Calculated properties

GeO2 in Pa-3
functional: PBEsol
shear modulus (VRH average): 153.5 GPa
VRH-averaged elastic modulus E: 384.0 GPa
C11: 457.7 GPa
C12: 156.4 GPa
C44: 155.5 GPa
isotropic Poisson ratio (VRH): 0.251
experiment: GeO2 (amorphous): Poisson's ratio = 0.192; GeO2 (amorphous, glass): Young's modulus = 43.3 GPa; GeO2 (amorphous, vitreous): shear modulus = 18.1 GPa (298 K)

As3La4Sb in Pm-3m
functional: PET-MAD-S 1.6 (machine-learned potential)
shear modulus (VRH average): 39.99 GPa
VRH-averaged elastic modulus E: 97.29 GPa
C11: 141.3 GPa
C12: 15.06 GPa
C44: 29.21 GPa
isotropic Poisson ratio (VRH): 0.216

AgInLa6 in P-6m2
functional: MACE-MPA-0 (machine-learned potential)
shear modulus (VRH average): 10.40 GPa
VRH-averaged elastic modulus E: 28.41 GPa
C11: 47.67 GPa
C12: 28.79 GPa
C13: 28.53 GPa
C33: 52.28 GPa

Al3SiTiZr3 in Pm
functional: PET-OMat-S (machine-learned potential)
shear modulus (VRH average): 43.81 GPa
VRH-averaged elastic modulus E: 115.8 GPa